optB86b-vdW predicts that GeSb2Te4 (R3m) (+0.75% shear strain between [1-100] and [0001]) has an energy relative to the unstrained cell of 0.073 meV/atom and a shear stress of 0.107 GPa.
CHGNet 0.3.0 (machine-learned potential) predicts that KLiCu2Br4 (I222) (+1% uniaxial strain along [010]) has an energy relative to the unstrained cell of 0.093 meV/atom and a uniaxial stress, positive in tension of 0.104 GPa.
r²SCAN+D4 predicts that MgSiO3 post-perovskite (-1% uniaxial strain along [010]) has an energy relative to the unstrained cell of 1.064 meV/atom and a uniaxial stress, positive in tension of -4.234 GPa.
optB86b-vdW predicts that LaAuSe2 (C2/m) (-2% biaxial strain in the (001) plane) has an energy relative to the unstrained cell of 3.918 meV/atom and a mean in-plane stress, positive in tension of -1.033 GPa.
Tersoff (force field) predicts that alpha-GaN (-1.2% uniaxial strain along [11-20]) has an energy relative to the unstrained cell of 1.311 meV/atom and a uniaxial stress, positive in tension of -3.095 GPa.
rigid-ion Morse (force field) gives B8 BaO (+1.2% uniaxial strain along [1-100]) an energy relative to the unstrained cell of 0.510 meV/atom and a uniaxial stress, positive in tension of 0.656 GPa.
rVV10 predicts that Ge2As2Te5 (P-3m1) (-2.25% uniaxial strain along [11-20]) has an energy relative to the unstrained cell of 3.135 meV/atom and a uniaxial stress, positive in tension of -1.561 GPa.
GGA-PBEsol gives zinc-blende InSb (F-43m) (+2% biaxial strain in the (001) plane) an energy relative to the unstrained cell of 4.614 meV/atom and a mean in-plane stress, positive in tension of 1.073 GPa.
GGA-PBEsol predicts that AcKSe2 (R-3m) (-3% biaxial strain in the (0001) plane, other dimensions held) has an energy relative to the unstrained cell of 17.29 meV/atom and a mean in-plane stress, positive in tension of -2.925 GPa.
GGA-PBEsol predicts that AcScTeO6 (P312) (+1% uniaxial strain along [0001]) has an energy relative to the unstrained cell of 0.391 meV/atom and a uniaxial stress, positive in tension of 1.078 GPa.
GGA-PBEsol gives cubic antiperovskite Mg3NSb (+1.6% biaxial strain in the (001) plane, other dimensions held) an energy relative to the unstrained cell of 4.914 meV/atom and a mean in-plane stress, positive in tension of 2.930 GPa.
DFT-LDA gives rhombohedral Bi2Se3 (-3% uniaxial strain along [0001]) an energy relative to the unstrained cell of 3.542 meV/atom and a uniaxial stress, positive in tension of -1.419 GPa.
MACE-MPA-0 (machine-learned potential) predicts that AgAlSe2 (P3m1) (+1% uniaxial strain along [1-100]) has an energy relative to the unstrained cell of 0.283 meV/atom and a uniaxial stress, positive in tension of 0.414 GPa.
DFT-LDA gives K2HgSiSe4 (I-42m) (-2.4% uniaxial strain along [001]) an energy relative to the unstrained cell of 3.532 meV/atom and a uniaxial stress, positive in tension of -1.722 GPa.
PBEsol+D3 gives chalcopyrite CuBSe2 (I-42d) (-3% uniaxial strain along [001]) an energy relative to the unstrained cell of 3.105 meV/atom and a uniaxial stress, positive in tension of -2.058 GPa.
MEAM (force field) predicts that Mg5Y (Cmmm) (+3.6% shear strain between [001] and [100]) has an energy relative to the unstrained cell of 2.433 meV/atom and a shear stress of 0.898 GPa.
GGA-PBEsol gives Ga2AlN3 (P3m1) (+3% uniaxial strain along [0001], other dimensions held) an energy relative to the unstrained cell of 12.00 meV/atom and a uniaxial stress, positive in tension of 11.54 GPa.
GGA-PBEsol predicts that 2H-AgAlO2 (-1% biaxial strain in the (0001) plane) has an energy relative to the unstrained cell of 2.840 meV/atom and a mean in-plane stress, positive in tension of -3.870 GPa.
r²SCAN+D3(BJ) gives PdPtSn2S8 (P-1) (+2.4% biaxial strain in the (100) plane) an energy relative to the unstrained cell of 13.34 meV/atom and a mean in-plane stress, positive in tension of 4.180 GPa.
DFT-LDA gives ZnTe (P6_422) (+2.4% biaxial strain in the (11-20) plane) an energy relative to the unstrained cell of 9.526 meV/atom and a mean in-plane stress, positive in tension of 2.559 GPa.
r²SCAN+rVV10 predicts that 1T-HfS2 (+1.5% biaxial strain in the (0001) plane, other dimensions held) has an energy relative to the unstrained cell of 5.355 meV/atom and a mean in-plane stress, positive in tension of 2.607 GPa.
GFN1-xTB (tight binding) predicts that WMo3S8 (P-6m2) (+3.38% shear strain between [1-100] and [0001]) (remark: doubtful: it relaxed to a cell whose proportions differ from the given one's by over 8%) has an energy relative to the unstrained cell of 0.463 meV/atom and a shear stress of 0.234 GPa.
vdW-DF2 gives LaAgOSe (P4/nmm) (+2% uniaxial strain along [001], other dimensions held) an energy relative to the unstrained cell of 1.932 meV/atom and a uniaxial stress, positive in tension of 1.452 GPa.
GGA-PBEsol gives GeS2 (Fdd2) (-1.6% uniaxial strain along [010]) an energy relative to the unstrained cell of 1.084 meV/atom and a uniaxial stress, positive in tension of -0.800 GPa.
r²SCAN gives Ga2BP3 (Cmc2_1) (-1.5% uniaxial strain along [010]) an energy relative to the unstrained cell of 2.507 meV/atom and a uniaxial stress, positive in tension of -3.179 GPa.
r²SCAN gives Sr3Ag2Mg2P4 (P-3m1) (-2% biaxial strain in the (10-10) plane) an energy relative to the unstrained cell of 7.481 meV/atom and a mean in-plane stress, positive in tension of -2.651 GPa.
PBEsol+D3(BJ) gives Mg4STe3 (Cm) (-2% biaxial strain in the (001) plane) an energy relative to the unstrained cell of 3.315 meV/atom and a mean in-plane stress, positive in tension of -0.910 GPa.
N12 predicts that MgCdZn2O4 (Cmmm) (+0.75% shear strain between [010] and [001]) has an energy relative to the unstrained cell of 0.101 meV/atom and a shear stress of 0.480 GPa.
r²SCAN gives zinc-blende CdTe (+1.5% shear strain between [110] and [001]) an energy relative to the unstrained cell of 0.490 meV/atom and a shear stress of 0.299 GPa.
MACE-MPA-0 (machine-learned potential) gives tetragonal scheelite BiVO4 (I41/a) (+2% biaxial strain in the (001) plane) an energy relative to the unstrained cell of 6.312 meV/atom and a mean in-plane stress, positive in tension of 3.694 GPa.
Tersoff (force field) gives Si7C (P-4m2) (-1.6% biaxial strain in the (110) plane) an energy relative to the unstrained cell of 5.019 meV/atom and a mean in-plane stress, positive in tension of -2.956 GPa.
PET-MAD-S 1.6 (machine-learned potential) predicts that cubic Na3Sb (Fm-3m) (+2.25% biaxial strain in the (001) plane, other dimensions held) has an energy relative to the unstrained cell of 3.507 meV/atom and a mean in-plane stress, positive in tension of 0.915 GPa.